FeHo3B7 (space group Cmcm), (100)-oriented surface, FeHo3B7 termination above FeHo3B7 by DFT (r2SCAN) -> outward shift δz of outer Ho atoms with respect to mid-slab 0.18 Å, outward shift δz of outer Fe atoms with respect to mid-slab -0.07 Å
Zr4ON (space group I41md), (100)-oriented surface, Zr termination above Zr2ON by DFT (r2SCAN) -> outward shift δz of outer Zr atoms with respect to mid-slab -0.18 Å
antifluorite Mg2C, (110)-oriented surface, Mg2C termination above Mg2C by DFT (r2SCAN) -> outward shift δz of outer Mg atoms with respect to mid-slab 0.02 Å, outward shift δz of outer C atoms with respect to mid-slab -0.14 Å
orthorhombic perovskite ZrCaO3, (001)-oriented surface, 2 O termination above O by DFT (r2SCAN) -> outward shift δz of outer O atoms with respect to mid-slab -0.28 Å